Task: estimate the HSE06 result for substitutional sodium on the boron site in boron nitride (BN) [F-43m] (charge state +1, 3 unpaired electrons) (remark: its small supercell probably lowers the symmetry; from a small supercell, whose images affect the defect strongly).
Answer: shortest Na–N distance around Na (×3) 1.90 angstrom, Na–N stretching force constant for the 3 nearest N neighbors 16.2 eV/Å², Na–N distance (4th nearest N atom) 1.90 angstrom and Na–N stretching force constant for the 4th nearest N atom 14.7 eV/Å²